Simulation summary

compound & space group & system & method & result \\
\hline
Mg3BN3 & P4/mmm & +0.75% biaxial strain in the (100) plane & DFT-PBEsol & E$_{strained}$ − E$_{unstrained}$ 1.091 meV atom⁻¹; average of the two in-plane principal stresses (tension taken as positive) 2.330 GPa \\
TiTaNiGa5 & P4/mmm & - & DFT (r2SCAN) & net spin moment 0.18 μB/atom \\
SiMnSe4 & C2/m & +1% biaxial strain in the (100) plane & rVV10 & calculated energy band gap 0.00 eV \\
BiNS$_{2}$F$_{6}$ & Cmmm & - & GW (G0W0 from HSE06) & calculated minimum vertical band gap 5.645 eV \\
intermetallic Ti$_{4}$NiRh & P4/mmm & - & DFT-PBEsol & volume per atom 14.5 Å³/atom \\
Ag$_{2}$CdSnSe$_{3}$Te & Ama2 & - & PET-OMat-S (machine-learned potential) & volume per atom 30.5 Å³/atom \\
α-uranium disilicide & - & - & hybrid DFT (HSE06) & density of states within about 0.2 eV of the Fermi energy 0.632 states/eV per atom \\
MgHgSe2 & P1 & - & PBEsol+D3(BJ) & calculated energy band gap 0.74 eV \\